* Zr2AgAuZn4 (Amm2): AM05 density of states within about 0.2 eV of the Fermi energy 0.478 states/eV per atom
* Ni4In (Imma): HSE03 magnetic moment per atom 0.54 μB/atom
* MnCuCo4Sn2 (No. 123), ε_biax = -0.75% in the (001) plane: PBEsol density of states within about 0.4 eV of the Fermi energy 1.017 states/eV per atom, electron spin polarization in an energy window around E_F -19.92 %, largest single-site spin moment (m_max) 2.989 μ_B, energy relative to the unstrained structure 0.159 meV atom⁻¹, direction-averaged in-plane stress σ_ip (positive for tension) -0.371 GPa
* Hf2MnAu9 (No. 123): LDA magnetic moment per atom 0.38 μB/atom